DFT results

formula & space group & system & functional & remark & result \\
\hline
ScVSe2Te2 & P-6m2 & -1% equibiaxial strain in (0001) & PBE+D3(BJ) & - & density of states within about 0.2 eV of the Fermi level 0.531 states/eV per atom; spin polarisation near the Fermi level -31.05 %; largest spin moment on one atom 0.805 μB; energy relative to the unstrained cell 1.318 meV/atom; mean in-plane stress, positive in tension -1.005 GPa \\
BiSbTe3 & Immm & - & DFT (PBE) & - & density of states within about 0.2 eV of the Fermi level 0.673 states/eV per atom \\
Zr5Al2C3 & R-3m & +1.6% equibiaxial strain in (11-20) & DFT (PBE) & - & density of states within about 0.2 eV of the Fermi level 0.308 states/eV per atom \\
α-Sn & - & - & DFT (PBEsol) & doubtful & density of states within about 0.2 eV of the Fermi level 0.064 states/eV per atom \\
NiCu & Pm-3m & - & DFT (PBEsol) & doubtful & density of states within about 0.2 eV of the Fermi level 1.198 states/eV per atom; spin polarisation near the Fermi level -51.80 %; energy relative to the P-6m2 structure 52.08 meV/atom \\
ordered TaAs0.5P0.5 & Imm2 & - & DFT (PBE) & - & density of states within about 0.2 eV of the Fermi level 0.140 states/eV per atom \\
B2 ScRu & Pm-3m & - & DFT (PBE) & - & density of states within about 0.2 eV of the Fermi level 0.937 states/eV per atom; mean Fermi velocity 5.145 10⁵ m/s \\
SiSn & Fm-3m & - & r2SCAN meta-GGA & doubtful: the k-mesh, or the interpolation on it, may be too coarse & density of states within about 0.2 eV of the Fermi level 0.503 states/eV per atom; mean Fermi velocity 12.97 10⁵ m/s \\
Pt3TeSe5 & P31m & +1.5% uniaxial strain along [11-20] & rev-vdW-DF2 & - & density of states within about 0.2 eV of the Fermi level 0.295 states/eV per atom; energy relative to the unstrained cell 1.639 meV/atom; uniaxial stress, positive in tension 1.690 GPa \\
NiTe & - & free-standing 2D crystal & PW91+SOC & - & density of states within about 0.2 eV of the Fermi level 0.910 states/eV per atom \\
alpha-MnTe & P6_3/mmc & [1-100] axis strained uniaxially by -0.5% & DFT (PBEsol) & doubtful & density of states within about 0.2 eV of the Fermi level 0.197 states/eV per atom \\
Ti4Cr2AlSn & R-3m & - & DFT (PBEsol) & - & density of states within about 0.2 eV of the Fermi level 0.538 states/eV per atom \\
Nb3Mo3PtAl & R3 & -2% uniaxial strain along [0001] & r2SCAN meta-GGA & - & density of states within about 0.2 eV of the Fermi level 1.112 states/eV per atom \\
Pd2CoNiSn2Si2 & Pm & - & LAK & - & density of states within about 0.2 eV of the Fermi level 0.238 states/eV per atom \\
Zr3Ag & Pm-3m & -1% equibiaxial strain in (001) & DFT (PBE) & - & density of states within about 0.2 eV of the Fermi level 1.291 states/eV per atom; mean Fermi velocity 2.888 10⁵ m/s \\
RuCoSi4 & R-3m & - & revTPSS & - & density of states within about 0.2 eV of the Fermi level 0.360 states/eV per atom \\
ordered W0.875Mo0.125 & C2/m & ε_biax = +2.4% in the (001) plane, all other strains zero & DFT (PBEsol) & - & density of states within about 0.2 eV of the Fermi level 0.503 states/eV per atom; energy relative to the unstrained cell 39.15 meV/atom; mean in-plane stress, positive in tension 15.73 GPa \\
PdAs2 & I4/mmm & +2.4% biaxial strain in the (001) plane & PBE+D3(BJ) & - & density of states within about 0.2 eV of the Fermi level 0.405 states/eV per atom; mean Fermi velocity 7.980 10⁵ m/s; energy relative to the unstrained cell 7.835 meV/atom; mean in-plane stress, positive in tension 2.969 GPa \\
SrFeCdBi & I4/mmm & - & DFT (PBEsol) & - & density of states within about 0.2 eV of the Fermi level 1.097 states/eV per atom; largest spin moment on one atom 2.140 μB \\
WVSSe3 & - & sheet & DFT (PBE) & - & density of states within about 0.2 eV of the Fermi level 0.629 states/eV per atom \\
FeBr2 & - & free-standing 2D crystal, in-plane ε_xx = ε_yy = +3% & RPBE & - & density of states within about 0.2 eV of the Fermi level 1.212 states/eV per atom; spin polarisation near the Fermi level -100 %; largest spin moment on one atom 3.430 μB; energy relative to the unstrained cell 9.756 meV/atom; mean in-plane stress, positive in tension 1.074 N/m \\
CrMoN2 & Cm & - & AM05 & - & density of states within about 0.2 eV of the Fermi level 0.533 states/eV per atom; mean Fermi velocity 3.926 10⁵ m/s \\
hexagonal NiSe & P6_3/mmc & - & r2SCAN meta-GGA & - & density of states within about 0.2 eV of the Fermi level 0.637 states/eV per atom; mean Fermi velocity 4.090 10⁵ m/s \\
LiPtIn2 & Fm-3m & - & DFT (PBE) & - & density of states within about 0.2 eV of the Fermi level 0.250 states/eV per atom; mean Fermi velocity 10.94 10⁵ m/s \\